formula; space group; case; theory; remark; highest-frequency Γ mode without LO–TO splitting [cm-1]
orthorhombic Pt2SeS; #69; ε_[100] = -0.75%, uniaxial; PET-OMAD-S (machine-learned potential); without LO-TO splitting; 396
tetragonal Zr2RuIn; #123; cell parameters taken from Zr2FeIn; HISS; "doubtful: it relaxed to a cell whose proportions differ from the given one's by over 8%; without LO-TO splitting"; 219
rhombohedral Cd2Mg3S2Te3; #160; -; DFT-r2SCAN; without LO-TO splitting; 310
trigonal CGe2Si5; #156; -; GFN1-xTB (tight binding); without LO-TO splitting; 503
rhombohedral SnSe2 (tin diselenide); #166; under 6 GPa pressure; rVV10; without LO-TO splitting; 234
tetragonal GaAl2N3; #129; under 5 GPa pressure; DFT-r2SCAN; without LO-TO splitting; 846
tetragonal Fe6AlGe; #123; -; DFT-r2SCAN; without LO-TO splitting; 358
orthorhombic PdPt5Ag2; #71; ε_[001] = -1.6%, uniaxial; EAM (force field); without LO-TO splitting; 218
orthorhombic Ga4NP3; #25; -; DFT-r2SCAN; without LO-TO splitting; 557
orthorhombic YSc2GaN4; #65; biaxially strained by -1.6% in the (001) plane; DFT-PBEsol; without LO-TO splitting; 626
tetragonal LuRuSn; #129; -; DFT-PBEsol; without LO-TO splitting; 224
rhombohedral Ag5H4F; #166; -; SevenNet-l3i5 (machine-learned potential); without LO-TO splitting; 795
Cs2KAgF6; Fm-3m; -; MACE-MPA-0 (machine-learned potential); without LO-TO splitting; 432
orthorhombic PtAu2Cu; #65; -; EAM (force field); without LO-TO splitting; 184
tetragonal Sc2RhNi; #123; -; MACE-MPA-0 (machine-learned potential); without LO-TO splitting; 254
trigonal TlCdSbCl6; #149; -; DFT-PBEsol; without LO-TO splitting; 245